| Formula | Space group | Case | Functional | Solute local moment [Bohr magnetons] | ΔM_tot (defective minus pristine cell) [Bohr magnetons] |
|---|---|---|---|---|---|
| wolfram | Im3̄m | Mn–vacancy pair (MnW–VW), ground-state configuration along the migration path | PBEsol | 1.4 | 1.2 |
| bcc elemental iron | Im3̄m | substitutional Rh (RhFe) | PBEsol | 0.7 | 0.0 |